| Compound | Space group | Functional | Remark | Result |
|---|---|---|---|---|
| Ga2Al5As2Sb5 | R3m | PBEsol | - | elastic-constant Debye temperature TD 292.8 K |
| VCrSe2 | P-4m2 | MS-B86bl | doubtful: it includes the strain energy of another functional's geometry | ΔEf -0.4 eV atom⁻¹ |